Simulation summary

cubic perovskite strontium chromite [Pm-3m], neutral strontium vacancy, 40-atom cell, from the pure elements by r2SCAN (remark: doubtful: it includes the strain energy of another functional's geometry) → E_form 8.2 eV
rutile magnesium fluoride, neutral fluorine vacancy, 24-atom cell, Mg-rich by PBE+D3 (remark: doubtful: it includes the strain energy of another functional's geometry) → E_form 1.5 eV
TiAl2 [Cmmm], neutral Al vacancy (site 3 of 3), 36-atom cell, Ti-rich by SevenNet-l3i5 (machine-learned potential) → E_form 1.3 eV
Ca2Pt3O8 (calcium platinum oxide) [R-3m], neutral copper interstitial, 26-atom cell, from the pure elements by PET-OMat-S (machine-learned potential) → E_form 1.4 eV
Hf3ZrCN3 [I4mm], neutral Hf vacancy (next to 2 C and 4 N), 32-atom cell, from the pure elements by MACE-MPA-0 (machine-learned potential) → E_form 3.8 eV
calcium zirconate (CaZrO3) [P3m1], neutral interstitial oxygen, under +2% of biaxial strain in the (0001) plane (on the ordered crystal's own axes), 30-atom cell, from the pure elements by PBE (remark: doubtful: it includes the strain energy of another functional's geometry) → E_form 0.9 eV
ordered Mo3Ga0.5Al0.5 [Pm-3], neutral aluminum on the gallium site, 32-atom cell, from the pure elements by PBEsol → E_form -0.2 eV
Zr2AlN [P63/mmc], neutral H interstitial, 32-atom cell, from the pure elements by optB88-vdW (remark: doubtful: it includes the strain energy of another functional's geometry) → E_form -0.1 eV